Simulation summary

compound; space group; system; functional; result
1T-PdSe2; P-3m1; +2% uniaxial strain along [0001], other dimensions held; OFR2; "near-Fermi-level density of states (DOS, window half-width ≈ 0.2 eV) 0.402 states/eV per atom; average vF 5.044 10⁵ m/s; total energy per atom referenced to zero strain 1.068 meV per atom; uniaxial stress σ (positive in tension) 1.078 GPa"
PbBrI; R-3m; -1% biaxial strain in the (0001) plane; PET-OMAD-S+D3(BJ) (machine-learned potential); minimum optical phonon frequency ω_min at the Γ point (imaginary modes negative) 19.27 cm-1